Calculated properties

H/Si(100)-(2×1) at one H per dimer atom, reaction Si-H* + Hf(NMe2)4 → Si-Hf(NMe2)3* + HNMe2 (Hf(NMe2)4 = tetrakis(dimethylamido)hafnium) at a full inhibitor layer of butylphosphonic acid (bound by BuPO3H2 + H* → PC4H10O3* + H2; 5.1 per nm²), less one molecule per cell,, surface cell area 1.18 nm², p = 10 Pa / transition-state theory on optB88-vdW//r2SCAN+rVV10 (remark: not checked against measurements; a structure isn't fully relaxed; a surface atom is drawn up, over an unknown barrier; from a constrained structure, not a true saddle; its electronic state is in doubt; other bonds change too; with estimated vibrations) / log10 k_fwd (k_fwd in s⁻¹, adsorbed reactant) at 250 °C: -55.7
amorphous Si₃N₄, surface groups: 4.3 NH₂/nm² + 4.3 NH/nm², reaction [C2H3O2]* + WF6 → F* + [C2H3O2]WF5 at a full inhibitor layer of acetic acid (bound by AcOH + NH2* → C2H3O2* + NH3; 4.3 per nm²), surface cell area 1.16 nm², p = 10 Pa / transition-state theory on rev-vdW-DF2//r2SCAN+rVV10 (remark: not checked against measurements; a higher saddle may lie on the way; from a constrained structure, not a true saddle; its edge-sharing tetrahedra may be unusually reactive; one patch of a glass that a learned potential made; the slab has a lower form; with estimated vibrations) / log10 k_fwd (k_fwd in s⁻¹, adsorbed reactant) at 400 °C: 1.6